Calculated properties

Crystal; System; Method; Remark; Result
rutile TiO2 with 1 Ti replaced by Ba and 2 interstitial hydrogen in a supercell of 16 formula units; space group P1, lowest-energy configuration sampled, fully relaxed at zero pressure, a ≤ b in the parent rutile frame; PBEsol on r2SCAN+rVV10 geometries; "not checked against measurements; the rutile cell is partly reconstructed; the rutile cell can't hold a distortion that may lower it"; "average BEC of O along a -2.78 e; average Born effective charge of O along the b axis -2.83 e; mean O Born charge Z* parallel to the c axis -3.36 e; average BEC of H along a 0.83 e; average Born effective charge of H along the b axis 0.49 e; mean H Born charge Z* parallel to the c axis 0.36 e"
8-formula-unit anatase TiO2 cell containing 1 Ba_Ti and 2 F_O; most stable configuration found, cell and ions fully relaxed, P-42m symmetry, ideal anatase axes (a ≤ b); PBEsol on r2SCAN+rVV10 geometries; not checked against measurements; "average BEC of O along a -2.96 e; average Born effective charge of O along the b axis -2.96 e; mean O Born charge Z* parallel to the c axis -2.91 e; average BEC of F along a -2.18 e; average Born effective charge of F along the b axis -2.18 e; mean F Born charge Z* parallel to the c axis -0.92 e"